* Ti₆NbMo₂ (P3̄m1, trigonal): r²SCAN product of resistivity and electron mean free path along the least favourable axis 14.4 ×10⁻¹⁶ Ω m², transport spin polarization Pt 16 %
* Y₅Ru₂Au (I4/mcm, tetragonal): r²SCAN product of resistivity and electron mean free path along the least favourable axis 35.0 ×10⁻¹⁶ Ω m²
* Er₃Fe₄Ge₄ (Immm, orthorhombic): r²SCAN product of resistivity and electron mean free path along the least favourable axis 47.3 ×10⁻¹⁶ Ω m²
* Ba₄Al₃Sn (Pmm2, orthorhombic): r²SCAN product of resistivity and electron mean free path along the least favourable axis 159 ×10⁻¹⁶ Ω m², transport spin polarization Pt 14 %
* HfTe (Pnma, orthorhombic): r²SCAN product of resistivity and electron mean free path along the least favourable axis 59.7 ×10⁻¹⁶ Ω m²
* HfCd₂In (P4/mmm, tetragonal): r²SCAN product of resistivity and electron mean free path along the least favourable axis 20.7 ×10⁻¹⁶ Ω m²
* HfZr₅N₃ (Cmmm, orthorhombic): r²SCAN product of resistivity and electron mean free path along the least favourable axis 27.7 ×10⁻¹⁶ Ω m²
* BaCaAg₂Zn₂ (P3̄m1, trigonal): r²SCAN product of resistivity and electron mean free path along the least favourable axis 40.0 ×10⁻¹⁶ Ω m²
* LaYGa₃ (Cmcm, orthorhombic): r²SCAN product of resistivity and electron mean free path along the least favourable axis 63.8 ×10⁻¹⁶ Ω m²
* MnAuGa (Immm): r²SCAN product of resistivity and electron mean free path along the least favourable axis 28.8 ×10⁻¹⁶ Ω m²
* LaPtAl₁₁ (C2/m, monoclinic): r²SCAN product of resistivity and electron mean free path along the least favourable axis 15.5 ×10⁻¹⁶ Ω m²
* LaPd₂Sb₂ (P4/nmm, tetragonal): r²SCAN product of resistivity and electron mean free path along the least favourable axis 36.9 ×10⁻¹⁶ Ω m²
* Pd₈PtGe₂ (C2/m, monoclinic): r²SCAN product of resistivity and electron mean free path along the least favourable axis 17.6 ×10⁻¹⁶ Ω m²
* La₈P₃Te₄S (R3̄m, rhombohedral): r2SCAN+rVV10 product of resistivity and electron mean free path along the least favourable axis 46.9 ×10⁻¹⁶ Ω m²
* HoRh₂B₂C (I4/mmm, tetragonal): r²SCAN product of resistivity and electron mean free path along the least favourable axis 15.2 ×10⁻¹⁶ Ω m²
* Mg2Al (P-62m): r²SCAN product of resistivity and electron mean free path along the least favourable axis 12.8 ×10⁻¹⁶ Ω m²
* HfTaB2 (Amm2): r²SCAN product of resistivity and electron mean free path along the least favourable axis 21.8 ×10⁻¹⁶ Ω m²
* Hf2Ru5SiB2 (P4/mbm): r²SCAN product of resistivity and electron mean free path along the least favourable axis 35.3 ×10⁻¹⁶ Ω m²
* Hf₆NiAs₂ (P6̄2m, hexagonal): r²SCAN product of resistivity and electron mean free path along the least favourable axis 56.8 ×10⁻¹⁶ Ω m²
* Fe2Ni8Sn (C2/m): r²SCAN product of resistivity and electron mean free path along the least favourable axis 13.0 ×10⁻¹⁶ Ω m², transport spin polarization Pt 81 %
* Nb₂Co₃Ir₃ (P6̄m2, hexagonal): r²SCAN product of resistivity and electron mean free path along the least favourable axis 20.2 ×10⁻¹⁶ Ω m²
* Hf₂CuZn₁₆ (R3m, rhombohedral): r²SCAN product of resistivity and electron mean free path along the least favourable axis 21.5 ×10⁻¹⁶ Ω m²
* V3GaCN (P-3m1): r²SCAN product of resistivity and electron mean free path along the least favourable axis 82.0 ×10⁻¹⁶ Ω m²
* La₃Y₂Mg (P4/mmm, tetragonal): r²SCAN product of resistivity and electron mean free path along the least favourable axis 70.1 ×10⁻¹⁶ Ω m², transport spin polarization Pt 27 %